Crystal	Symmetry	System	Functional	Result
C10H5ClSe3	P-1	-	r2SCAN+D3(BJ)	V/N 14 Å^3/atom
V2MoO8	C2	-	MACE-MPA-0 (machine-learned potential)	modulus of rigidity (Hill average) 28.06 GPa; Hill Young's modulus EH 72.17 GPa; maximum zone-centre phonon frequency ω_max of the modelled cell 1048 1/cm; polycrystalline Poisson's ratio ν (Hill average) 0.286; longitudinal wave velocity of the polycrystalline aggregate 5.197 km/s; vt (polycrystal) 2.846 km/s
Ba10N4SeS3	P1	-	DFT-PBEsol	lowest q = 0 optical phonon frequency ν_opt (minus sign if imaginary) 30.34 1/cm
intermetallic CrRu₂Rh₆	C2/m	(001)-plane biaxial strain: -1.2%	r2SCAN+rVV10	theoretical energy band gap 0.0 eV
strontium palladium boride SrPd₃B	Imma	-	hybrid DFT (HSE06)	V/N 18 Å^3/atom
intermetallic CaIn₂	P6₃/mmc	(112̄0)-plane biaxial strain: +3%	PET-OMat-S (machine-learned potential)	strain energy 9.964 meV per atom; average in-plane stress (tensile positive) 1.816 GPa
AgNCO	P2₁/m	-	rev-vdW-DF2	electron effective mass 2.08 m_e
Sr2Cu3O5	Cmmm	+2% biaxial strain in the (010) plane	MACE-MPA-0 (machine-learned potential)	strain energy 5.126 meV per atom; average in-plane stress (tensile positive) 2.928 GPa